DFT results

Within HSE, the neutral Hf_Ir defect in HfIrAl5 (P4/mmm) (56-site supercell, all Δμ = 0 relative to the elemental phases) (remark: doubtful: it includes the strain energy of another functional's geometry) is found to have a ΔEf of 5.56 eV. Within HSE, a neutral Ni vacancy (site 1 of 3) in La2Ni4GeSi3 (P-4m2) (30-atom cell, from the pure elements) (remark: doubtful: it includes the strain energy of another functional's geometry) is found to have a ΔEf of 1.69 eV. Within GGA-PBEsol, the neutral V_Sc defect (site 1 of 2) in Sc3HfZn4 (P4/mmm) (32-site supercell, all Δμ = 0 relative to the elemental phases) is found to have a ΔEf of 2.23 eV. The neutral Ge_Cu defect in SrCuGe (P63/mmc) (24-site supercell, all Δμ = 0 relative to the elemental phases) was studied in r²SCAN, where its ΔEf equals -1.16 eV. Within OFR2, the neutral V_W defect in TaWSe4 (Pmma) (24-site supercell, all Δμ = 0 relative to the elemental phases) (remark: doubtful: it includes the strain energy of another functional's geometry) is found to have a ΔEf of 3.35 eV. The neutral Sb_i defect in InGaAl3Sb5 (Imm2) (50-site supercell, all Δμ = 0 relative to the elemental phases) was studied in GGA-PBEsol, where its ΔEf equals 2.77 eV. The neutral V_Ga defect (12-fold site) in LaCu4Ga6 (P-6m2) (33-site supercell, all Δμ = 0 relative to the elemental phases) was studied in GGA-PBEsol, where its ΔEf equals 0.88 eV. Within GGA-PBEsol, the neutral V_S defect (next to 4 Rh) in Rh5NiS8 (I-4m2) (28-site supercell, all Δμ = 0 relative to the elemental phases) is found to have a ΔEf of 2.81 eV. Within MACE-MPA-0 (machine-learned potential), the neutral O_i defect in YCuAl2 (C2/m) (36-site supercell, all Δμ = 0 relative to the elemental phases) is found to have a ΔEf of -4.03 eV. A neutral Y vacancy (next to 3 P and 3 S) in Y8P3S4 (C2/m) (30-atom cell, from the pure elements) was studied in HSE (remark: doubtful: it includes the strain energy of another functional's geometry), where its ΔEf equals 3.43 eV. Within GGA-PBEsol, the neutral V_Cl defect in Sr2CuO2Cl2 (I4/mmm) (35-site supercell, all Δμ = 0 relative to the elemental phases) is found to have a ΔEf of 2.74 eV. Within HSE, a neutral Cu-on-Mg antisite in Mg2Pt5Cu (I4/mmm) (32-atom cell, from the pure elements) (remark: doubtful: it includes the strain energy of another functional's geometry) is found to have a ΔEf of 2.00 eV.